{"formula": "monoclinic ordered InSe0.25S0.75", "sg": "Cm, #8", "xc": "PET-MAD-S 1.6+D3(BJ) (machine-learned potential)", "remark": "without LO-TO splitting", "highest phonon wavenumber at q = 0 (without LO–TO splitting) [cm^-1]": 313}
{"formula": "tetragonal Co3Al2", "sg": "P4/mmm, #123", "case": "biaxially strained by +1.5% in the (001) plane, cell otherwise fixed", "xc": "SevenNet-0 (machine-learned potential)", "strain energy [meV atom⁻¹]": 6.553, "direction-averaged in-plane stress σ_ip (positive for tension) [GPa]": 5.836}
{"formula": "tetragonal Mg3Pd4Al", "sg": "I4/mmm, #139", "xc": "r2SCAN+SOC", "density of electronic states g(E) within roughly 0.2 eV on either side of the Fermi level [states/eV per atom]": 0.373}
{"formula": "tetragonal Ti4Mo", "sg": "I4/m, #87", "case": "uniaxial [100] strain of +1.5%, laterally clamped", "xc": "PBEsol", "density of electronic states g(E) within roughly 0.2 eV on either side of the Fermi level [states/eV per atom]": 1.556, "strain energy [meV atom⁻¹]": 1.421, "σ (uniaxial, tension positive) [GPa]": 2.591}
{"formula": "rhombohedral GeSb6S10", "sg": "R-3m, #166", "xc": "HSE06", "calculated E_gap [eV]": 0.79}
{"formula": "Ag4CuCl5", "sg": "R3m", "xc": "MGGAC", "electron effective mass m* [m_e]": 0.35}
{"formula": "tetragonal BaRhPb3", "sg": "I4mm, #107", "xc": "r²SCAN", "bulk modulus B_0 [GPa]": 56}
{"formula": "rhombohedral Zr2GaB", "sg": "R-3m, #166", "case": "-1% biaxial strain parallel to (11-20)", "xc": "SevenNet-l3i5 (machine-learned potential)", "average volume per atom [A^3/atom]": 17.8}
{"formula": "tetragonal FeNi2Ga", "sg": "P4/mmm, #123", "case": "5 GPa", "xc": "HSEsol", "calculated E_gap [eV]": 0.00}
{"formula": "triclinic Sb2S7", "sg": "P-1, #2", "xc": "HSE06+D3(BJ)", "calculated min. direct gap [eV]": 1.994}
{"formula": "tetragonal Fe3Co4Si", "sg": "I4/mmm, #139", "xc": "PBEsol", "polycrystalline shear wave velocity [km/s]": 3.336, "Debye temperature from elastic wave velocities [K]": 503.1}
{"formula": "RuIn2", "sg": "P4/mmm", "xc": "HSE06", "Debye temperature from elastic wave velocities [K]": 323.5}